Simulation summary

According to r2SCAN with semicore states, an O atom (bonded to 2 Ga and 1 Zn at 1.86 to 1.96 Å) in a-InGaZnO4 (low density, 5.24 g/cc) (pristine structure from quench run 8) (remark: such values missed their lab check; a learned potential made the glass) has a quadrupole coupling C_Q of ¹⁷O of 4.95 MHz.